Calculated properties

Q: What does GGA-PBEsol give for PtSn₂ZrSe₈ (C2/m)?
A: The E_f is -0.55 eV per atom.

Task: estimate the PBE0 result for boron orthophosphate (I-4) (P = 15 GPa).
Answer: theoretical VBM–CBM gap 10.61 eV

Q: What does GGA-PBEsol give for BST 50/50 (Imm2) (-1.5% biaxial strain parallel to (001))?
A: The V/N is 12.0 Å³ per atom.

Q: What does DFT-LDA give for Ba₂OBr₂ (Ibam) (cell parameters taken from Ba₂OI₂)?
A: The lowest q = 0 optical phonon frequency ν_opt (minus sign if imaginary) is 35.11 cm^-1.